First-principles data

rhombohedral Zr5Ga2C3(10-11) slab in R-3m, no. 166 by r²SCAN => surface energy 2.05 J/m2
hP12-tungsten diboride(10-12) slab by r²SCAN => work function 4.70 eV